First-principles data

With CCSD(T)//ωB97X-D3(BJ), we obtain for the gas-phase dissociative electron attachment e⁻ + CoCl2(SMe2) → CoCl(SMe2)⁻ (as loosely held pieces) + Cl (remark: not checked against measurements; a ground state's spin is unsure) an E_th (thermochemical, 0 K) of 2.88 eV.

With PBE0-D3(BJ)//ωB97X-D3(BJ), we obtain for the gas-phase dissociative electron attachment e⁻ + CrO2(OiPr)2 → CrO2(OiPr) + OiPr⁻ (remark: not checked against measurements; the double hybrid and the other functionals disagree) an E_th (thermochemical, 0 K) of 1.36 eV.

With B2GP-PLYP-D3(BJ)//ωB97X-D3(BJ), we obtain for the gas-phase dissociative ionization of HfCl3[N(SiMe3)2] by electron impact into HfCl3⁺, neutral N(SiMe3)2 and 2 electrons (hmds: bis(trimethylsilyl)amido) (remark: not checked against measurements) an E_th (thermochemical, 0 K) of 13.06 eV.

With PBE0-D3(BJ)//ωB97X-D3(BJ), we obtain for the gas-phase ion-pair formation e⁻ + YH(NEtMe)2 → YH(NEtMe)⁻ + NEtMe⁺ (rearranged) + e⁻ (remark: not checked against measurements) an E_th (thermochemical, 0 K) of 8.18 eV.

Calculations on the gas-phase dissociative electron attachment e⁻ + MoCl5(py) → MoCl4(py) + Cl⁻ (py: pyridine) with PBE0-D3(BJ)//ωB97X-D3(BJ) (remark: not checked against measurements) yield an E_th (thermochemical, 0 K) of -1.67 eV.

Calculations on the gas-phase dissociative electron attachment e⁻ + La(NEtMe)2(OH) → La(NEtMe)2 + OH⁻ with ωB97M-V//ωB97X-D3(BJ) (remark: not checked against measurements) yield an E_th (thermochemical, 0 K) of 3.64 eV.

Calculations on the gas-phase dissociative electron attachment e⁻ + GeMe3(NiPr2) → GeMe3 + NiPr2⁻ with ωB97M-V//ωB97X-D3(BJ) (remark: not checked against measurements) yield an E_th (thermochemical, 0 K) of 2.40 eV.

Calculations on the gas-phase dissociative ionization e⁻ + LaH(OiPr)2 → La(OiPr)2⁺ + H + 2 e⁻ with ωB97M-V//ωB97X-D3(BJ) (remark: not checked against measurements) yield an E_th (thermochemical, 0 K) of 7.52 eV.

With B2GP-PLYP-D3(BJ)//ωB97X-D3(BJ), we obtain for the gas-phase ion-pair formation e⁻ + Mg(OiPr)2 → Mg(OiPr)⁻ + OiPr⁺ (rearranged) + e⁻ (remark: not checked against measurements) an E_th (thermochemical, 0 K) of 8.56 eV.

With CCSD(T)//ωB97X-D3(BJ), we obtain for the gas-phase dissociative ionization e⁻ + SiH3(NsBu2) → SiH2(NsBu2)⁺ + H + 2 e⁻ (remark: not checked against measurements) an E_th (thermochemical, 0 K) of 9.70 eV.

Calculations on the gas-phase dissociative electron attachment e⁻ + PdMe2(PMe3) → PdMe(PMe3)⁻ + CH3 with ωB97M-V//ωB97X-D3(BJ) (remark: not checked against measurements) yield an E_th (thermochemical, 0 K) of 0.62 eV.

With r2SCAN-D4//ωB97X-D3(BJ), we obtain for the gas-phase dissociative ionization e⁻ + Mg(NHMe)(NEtMe) → Mg(NHMe) + NEtMe⁺ (rearranged) + 2 e⁻ (remark: not checked against measurements) an E_th (thermochemical, 0 K) of 8.03 eV.